- tetragonal La2Pd4Sb3P (P-4m2, no. 115): DFT-r2SCAN V/N 22 A^3/atom
- orthorhombic Na2GeO3 (Cmc21, no. 36): DFT-r2SCAN shear modulus μ 30.2 GPa, E 77.6 GPa, transverse contraction ratio 0.29, theoretical density 3.36 g/cc, bulk modulus of elasticity 60.0 GPa, universal anisotropy index A^U 0.65 [lab value: density = 3.31 g/cm³ (orthorhombic)]